DFT results

Calculations on Si(CH₃)(CHCH₂)(ads) → SiCH₃(ads) + CH₂CH(ads) on Al-terminated theta-CuAl₂(001) with RPBE//rev-vdW-DF2 yield a transition-state energy relative to the adsorbed reactant of 1.05 eV.